DFT results

Within DFT-PBEsol, LiFeF6 (R-3) is found to have a minimum optical phonon frequency ω_min at the Γ point (imaginary modes negative) of 41.27 cm^-1.

orthorhombic HfMo₂N₂ (Immm) was studied in DFT-PBEsol, where its minimum optical phonon frequency ω_min at the Γ point (imaginary modes negative) equals -47.61 cm^-1.

Within DFT-PBEsol, rhombohedral RaPtCl₆ (R3̄m) is found to have a minimum optical phonon frequency ω_min at the Γ point (imaginary modes negative) of -42.81 cm^-1, an average high-frequency dielectric constant of 4.687 and a n_∞ (orientational average) of 2.165.

tetragonal V₃Te (I4̄2m) was studied in DFT-PBEsol, where its minimum optical phonon frequency ω_min at the Γ point (imaginary modes negative) equals -66.27 cm^-1.

Within MACE-MPA-0 (machine-learned potential), Bi2Ge2O7 (C2/m) is found to have a minimum optical phonon frequency ω_min at the Γ point (imaginary modes negative) of 56.71 cm^-1.

Within MACE-MPA-0 (machine-learned potential), tetragonal GdCdAsO (P4/nmm) is found to have a minimum optical phonon frequency ω_min at the Γ point (imaginary modes negative) of 24.05 cm^-1.

tetragonal AgAl₂S₄ (P4̄2m) was studied in MACE-MPA-0 (machine-learned potential), where its minimum optical phonon frequency ω_min at the Γ point (imaginary modes negative) equals 65.55 cm^-1.

monoclinic Mg₂Pt₂Ga₃ (C2/m) was studied in PET-OMat-S (machine-learned potential), where its minimum optical phonon frequency ω_min at the Γ point (imaginary modes negative) equals 67.77 cm^-1.

Within optB88-vdW, tetragonal MgF₂ (-1% biaxial strain parallel to (001)) (remark: doubtful: the differences between the cells may be largely numerical noise or rounding) is found to have a minimum optical phonon frequency ω_min at the Γ point (imaginary modes negative) of 49.11 cm^-1.

TaTi2Cr4Mo (Pmmm) was studied in DFT-PBEsol, where its minimum optical phonon frequency ω_min at the Γ point (imaginary modes negative) equals 99.03 cm^-1.

tetragonal Ca₂Ni₄AgBi₃ (P4̄m2) was studied in PET-OMat-S (machine-learned potential), where its minimum optical phonon frequency ω_min at the Γ point (imaginary modes negative) equals -40.60 cm^-1.

monoclinic In₂NbVO₈ (P2) was studied in CHGNet 0.3.0 (machine-learned potential), where its minimum optical phonon frequency ω_min at the Γ point (imaginary modes negative) equals 93.23 cm^-1.

Within GFN1-xTB (tight binding), rhombohedral InB₆As₇ (R3) is found to have a minimum optical phonon frequency ω_min at the Γ point (imaginary modes negative) of 93.05 cm^-1.

Within PET-OMat-S (machine-learned potential), tetragonal MnAuPd (I4mm) (remark: not the ground state) is found to have a minimum optical phonon frequency ω_min at the Γ point (imaginary modes negative) of 118.0 cm^-1.

Within DFT-PBEsol, monoclinic FeNi₄Cu₂ (C2/m) is found to have a minimum optical phonon frequency ω_min at the Γ point (imaginary modes negative) of 122.7 cm^-1.

Within PET-MAD-S 1.6+D3(BJ) (machine-learned potential), ZrNAt (Pmmn) is found to have a minimum optical phonon frequency ω_min at the Γ point (imaginary modes negative) of 29.21 cm^-1.